Computed values

Compound & Space group & Theory & Result \\
\hline
KEuPdO$_3$ & C2/m & HSE06 hybrid DFT & computed minimum direct energy gap 2.18 eV \\
Sb3AsS6 & Cmc21 & HSE06 hybrid DFT & computed minimum direct energy gap 2.13 eV; computed E$_g$ (with SOC) 2.07 eV; computed min. direct gap (incl. SOC) 2.11 eV \\
NaLiNpSe$_3$ & P2$_1$/m & HSE06 hybrid DFT & computed minimum direct energy gap 2.09 eV \\
CuMgGeO$_4$ & Imma & HSE06 hybrid DFT & computed minimum direct energy gap 3.82 eV \\